Compound & Symmetry & System & Method & Remark & a_iso(⁷³Ge) [MHz] & Uniaxial part (A∥ − A_iso)/2 of the Ge-73 hyperfine tensor [MHz] \\
\hline
diamond-cubic Ge & Fd-3m & In on Ge's site next to S on Ge's site, at the measured lattice, charge 0, spin 1/2, about C3v symmetry, nucleus: Ge with 4 Ge at 2.45 Å, 6.1 Å from the atom with the most spin, mean of 6 alike & PBEsol on HSE06 geometries & the cell is far too small for this state; sensitive to the k-mesh; the isotropic part lacks core polarization & -16.7 & -0.34 \\
rutile GeO2 & P42/mnm & W_Ge, charge +1, spin 1/2, about D2h symmetry, nucleus: Ge with 6 O at 1.85 to 1.92 Å, 2.95 Å from the atom with the most spin, mean of 2 alike & HSE06 hybrid DFT & the isotropic part lacks core polarization & -63.2 & -0.96 \\